r²SCAN+rVV10 predicts that an F atom (bonded to Mo; F-Mo 1.83 Å; one of 2 alike) of intact adsorbed MoF6 on bare Cu(111) (coverage 1.14 per nm²) has a z coordinate relative to the highest non-hydrogen atom of the slab without adsorbate of 4.2 Å. r2SCAN predicts that interstitial H next to interstitial N in wurtzite AlN (space group P63mc) (charge -2, Cs symmetry, local vibrational mode: the 2nd highest of 4) has a harmonic vibrational wavenumber of 1381 cm^-1 and a harmonic wavenumber for a supercell of 72 lattice sites with single-k-point sampling of 1388 cm^-1.